r²SCAN+rVV10//rev-vdW-DF2 run on OH adsorbed on Rh(211) precovered with 1.7 (MeCp) per nm², 1.78 nm² cell (remark: the same calculation in rev-vdW-DF2 missed its lab check on clean surfaces; the layer has a lower arrangement that the search missed; the slab's lower magnetic state isn't used; the clean surface's cell may differ in width) finished: change in adsorbate binding energy from the clean surface (positive = weakened, negative = strengthened) = -0.04 eV
RPBE//r²SCAN+rVV10 run on clean InP (110), neutral Si atom on In's site, 1.47 nm² surface cell (remark: r2SCAN+rVV10 missed its lab check; may include the trapping of the dopant's carrier) finished: surface segregation energy from the 6th atomic layer, negative if favorable = -0.58 eV, total-energy difference E_2nd layer − E_6th layer = -0.55 eV, E(layer 3) − E(layer 6) = -0.40 eV, segregation energy from the sixth to the fourth atomic layer, negative if favourable = -0.03 eV
DD-r²SCAN + one-dimensional multiphonon theory with HSE06 coupling run on β-gallium oxide, Ca–vacancy defect pair (Ca_Ga–V_Ga), on Ga bonded to 4 O at 1.84 Å on average and Ga bonded to 6 O at 2.00 Å on average, magnetization 2 μB per cell at charge 0 and 1 μB per cell at charge -1 (remark: the same atoms are lower as another defect; the host also self-traps holes; from an extrapolated curve; depends on where the coupling is taken; such values missed their lab check badly, and real capture can be far faster) finished: hole-capture cross section of the -1 charge state at 300 K, direct multiphonon process = 1e-16 cm²
r²SCAN+rVV10 run on CoSi2(111) (Si/Co/Si trilayer termination) + 0.9 O/nm² (adsorbed on the bare surface), 1.10 nm² surface cell finished: WF = 5.48 eV, work function change relative to the unmodified surface = 0.15 eV
HISS run on rutile (titanium dioxide), Au substituting for Ti (Au_Ti), μ_tot(q = +1) = 0 μB, μ_tot(q = 0) = 1 μB (remark: one charge is never the lowest (negative U); depends on the cell's size; a lower state was found; such barriers missed their lab check, and real ones can be far lower) finished: electron capture barrier from Marcus theory (initial charge state +1) = 0.12 eV
r²SCAN+rVV10 on r²SCAN geometries run on IrSi [Pnma], cleavage on the (010) plane, MnP-type structure, axes b < a < c, cut between atomic planes 1.63 Å apart, with Ir and Si outermost on both sides (remark: not checked against measurements; r2SCAN probably overstates the clean faces' magnetism) finished: ideal work of separation to form two surfaces relaxed with (1×1) periodicity = 4.76 J m-2, ideal work of separation W_sep to create two unrelaxed surfaces = 5.30 J m-2, peak cohesive stress in unrelaxed cleavage, approximated by the stress at r2SCAN's peak-stress opening = 31.4 GPa
PBEsol run on RuAl(110)-supported Mn_4 cluster (bare support), lowest in energy among the flat-lying isomers finished: shortest Mn-Mn bond length in the cluster = 2.46 angstrom, nearest-neighbor distance to a surface Ru atom = 2.37 angstrom, total Bader charge of the cluster = 0.69 e, total Hirshfeld spin moment of the cluster = 7.6 μB, adhesion energy of the cluster to the support, without cluster relaxation energy (positive = attractive) = 11.98 eV
PBEsol ΔSCF on r²SCAN+rVV10 geometries run on Si(111)-2×2 with adatoms plus rest atoms, clean, Cl atom (bonded to Si of the surface) of reacted BCl3 (split into BCl2 (on Si) and Cl (on Si)), surface concentration Γ = 0.65 nm⁻² (remark: not checked against measurements; the real surface's full reconstruction is left out; other products may be lower) finished: chemical shift ΔEb of the chlorine 2p3/2 binding energy relative to chlorine bonded to boron in BCl3 vapour = -2.88 eV
RPBE on r²SCAN geometries run on GaN [P63mc], recoiling Ga atom, wurtzite structure, bonded to 4 N, 192-atom cell at 0 K, kicked about 3° off [10-10], 59° from pointing at a bonded neighbour, on a line that passes 0.6 Å from the N atom 3.7 Å ahead, one trajectory after a recoil of 51.4 eV (remark: not checked against measurements) finished: maximum potential energy along the trajectory relative to the perfect crystal = 37.76 eV
harmonic transition-state theory on r²SCAN+rVV10//rev-vdW-DF2 run on the reaction Al(MeCp)Cl* → AlCl* + (MeCp)* on Al-terminated D023-ZrAl3(110) (remark: the same calculation in rev-vdW-DF2 missed its lab check on barriers) finished: decadic logarithm of the forward rate coefficient in s⁻¹ at 200 °C = 7.9, decadic logarithm of the forward rate coefficient in s⁻¹ at 300 °C = 8.7, decadic logarithm of the forward rate coefficient in s⁻¹ at 400 °C = 9.3, log10 of the reverse reaction rate per site in s⁻¹ at unit coverages and 300 °C = 9.7
LAK on r²SCAN geometries run on amorphous In-Ga-Zn-O (In:Ga:Zn = 2:3:1), O atom (bonded to 2 In and 2 Ga; 3.55 Å from the defect) at an O vacancy (charge +2; the missing O was bonded to 1 In, 2 Ga and 1 Zn; nearest metals In at 2.0 Å, Ga at 2.0 Å, Zn at 2.2 Å, Ga at 2.4 Å and Ga at 3.4 Å) (remark: such values missed their lab check; a learned potential made the glass; includes a lasting rearrangement of the glass) finished: ¹⁷O NMR quadrupolar coupling parameter C_Q = 1.83 MHz
r²SCAN molecular dynamics run on H-passivated 2×1 Ge(100) surface with each dimer atom capped by a single H, recoil ejection of H from the surface, PKA: outermost H with 1 H–Ge bond to the surface, direction: outward normal, cell: 1.28 nm², temperature: 0 K (remark: not checked against measurements) finished: outward E_kin of H after escape (estimate for 3.311 eV recoil) = 0.09 eV, outward E_kin of H after escape (estimate for 4.72 eV recoil) = 1.52 eV
r²SCAN ΔSCF on HSE06 geometries run on amorphous SiO2 on amorphous InGaZnO4 (model 2), Si atom (bonded to 4 O at 1.57 to 1.78 Å; 1.9 Å from the defect's centre; 5.1 Å into the amorphous SiO2 from the interface) at an O vacancy (charge +2; 5.7 Å into the amorphous SiO2 from the interface) in a stack (remark: atoms' shifts narrowly missed their lab check; one small model of the interface; atoms move off their sites; the frozen core made Si's shifts 12% too large in test molecules) finished: Si 2p BE shift (reference: mean peak position inside the amorphous SiO2, defect absent) = 2.25 eV
rev-vdW-DF2 run on the reaction CH3OH* → CH3O* + H* on Ir(211) precovered with 1.6 (Cp) per nm², 1.82 nm² cell (remark: this method missed its lab check on clean surfaces' barriers; the clean surface's cell may differ in width) finished: change in transition-state energy from the clean surface, with both energies relative to the gas = 0.07 eV
ωB97M-V/SMD//B3LYP-D4 run on aqueous reaction of water with the WO3 model cluster WO2(OH)-OWO2OH that breaks the W–O bond, extra explicit H2O: 3, medium: pure water, reaction: hydrolysis (remark: this method missed its lab check; includes the metal's uptake of water; the metal may hold too few waters; forms with a further bridge, which can be much lower, were left out) finished: G_rel of the reactant complex (RC) at 25 °C, with the infinitely separated reactants set to zero = -47.4 kJ/mol, relative Gibbs free energy of the W–O cleavage TS at 25 °C (separated reactants = 0) = -12.1 kJ/mol, product-complex free energy at 25 °C, referenced to the free reactants = -15.9 kJ/mol
TASK run on interstitial O near the interface of nitrided SiO2 on Si(110), 9.4 Å into the Si from interface 2, bonded to 2 Si at charge 0 (remark: one site in one model; shallow levels aren't counted) finished: stable defect charge state q from VBM to CBM of Si = 0.00 e
HSE06 run on Ga7AlAs8 [F-43m], interstitial Si, an ordered alloy (remark: a further charge may be stable; a lower state may be missing; this method missed its lab check) finished: lowest charge state that is stable = 0.00 e
PBE0-D3(BJ)/SMD//B3LYP-D4 run on wet-etch step in which HF and H3O⁺ in water jointly break the Si-Ge bond of the SiGe cluster model SiH(OH)2-GeH3, associative reaction path, 1 M etchant as a preformed complex, 3 added explicit waters (remark: this method missed its lab check; ωB97M-V's barriers for Ge and SiGe are far above those from measured etch rates) finished: free energy of activation ΔG_act (25 °C, max. rise from reactants or any prior minimum) = 79.3 kJ/mol, log10 of the reaction rate per bond in 1/s from the Eyring equation at 25 °C with the preassociated etchant complex at 1 M = -1.1
r²SCAN+rVV10 run on orthorhombic Sb2Se3 [Pnma], Mg on Sb's site, on the 4c site with 6 Se neighbours at a mean 2.95 Å finished: dNN(Mg–Se) at q = +1 = 2.57 angstrom, magnesium displacement from the lattice site in the +1 charge state = 0.73 angstrom, dNN(Mg–Se) at q = -1 = 2.64 angstrom, magnesium displacement from the lattice site in the -1 charge state = 0.25 angstrom
r²SCAN molecular dynamics run on initially bare TiN(100), after 2.8 exchanges per nm² of N for 3 Cl, one impact of a neutral 25 eV Ar atom, incident along the normal, aimed at a point 0.1 Å from the highest Ti atom, on a line that passes 0.10 Å from Ti at the top and 0.09 Å from N 1.9 Å below the top, slab at 0 K, depths below the host's highest atom, negative above it (remark: one trajectory, not a mean) finished: distance between the projectile and the closest atom at time 48.5 fs = 2.81 angstrom, distance between the projectile and the closest atom at time 64.8 fs = 3.43 angstrom, distance between the projectile and the closest atom at time 81.5 fs = 3.91 angstrom, distance between the projectile and the closest atom at time 98.2 fs = 4.17 angstrom, distance between the projectile and the closest atom at time 115.1 fs = 4.27 angstrom, distance between the projectile and the closest atom at time 131.9 fs = 4.45 angstrom
harmonic transition-state theory on rev-vdW-DF2 run on SiCl4* → SiCl3* + Cl* over Ni-terminated δ-Ni2Si(100) (axes b < a < c) in the presence of 7.6 O per nm², surface cell area 1.05 nm² (remark: this method missed its lab check on clean surfaces' barriers; the layer has a lower arrangement that the search missed; the surface itself rearranges; counts from the reactant's rearranged layer; may include a further rebuilding of the surface; any barrier to entering the layer is left out) finished: log10 of the reactive sticking probability at 300 °C, assuming no blocking by the layer = -4.4
optB86b-vdW on r²SCAN geometries run on W2C (ditungsten carbide) [P-31m, trigonal], K diffusion by exchange with a vacancy, substitutional on the W site, paired with a W vacancy, chemical potentials limited by the elemental phases or spontaneous vacancy formation, competing compounds neglected (remark: the same calculation in r2SCAN missed its lab check; diffusion in real samples may be far faster) finished: W-rich activation energy for diffusion via equilibrium vacancies = 4.37 eV, C-rich activation energy for diffusion via equilibrium vacancies = 4.29 eV
DD-r²SCAN run on cubic yttrium oxide [Ia-3, cubic], Bi substituting for Y (Bi_Y), Y site, CN = 6 (O), d_avg = 2.28 Å, M = 0 μB (q = +2), 1 μB (q = +1) (remark: one charge is never the lowest (negative U); such values missed their lab check) finished: vertical photoluminescence energy for electron capture at charge +2 = 2.65 eV, vertical photoionization energy for electron emission from charge state +1 = 5.53 eV
r2SCAN run on In-Ga-O in the amorphous phase (In:Ga at. ratio 2:1), In atom (bonded to 7 O; to 6 O without the defect; 3.50 Å from the defect) at interstitial H (charge -1; as a hydroxyl; nearest metals In at 2.5 Å, Ga at 2.7 Å, In at 2.8 Å, In at 2.8 Å and Ga at 2.9 Å) (remark: such values missed their lab check, which had only other elements; a learned potential made the glass; it may ionize in a larger cell; metals trap two of the electrons, and in HSE06 such forms are almost never as stable as charge +1; includes a lasting rearrangement of the glass) finished: nuclear quadrupole interaction constant C_Q(¹¹⁵In) = 172 MHz, asymmetry ηQ of the quadrupole coupling tensor = 0.41